First-principles data

Within r²SCAN, Ta solute at the Σ5(001) twist GB in bcc Mo (dopant on Mo site, 1.01 dopant atoms/nm²) is found to have a shortest Ta-Mo distance of 2.72 Å, a Bader charge of the Ta solute of 0.73 e and an expansion normal to the boundary, relative to the clean one of 0.02 Å.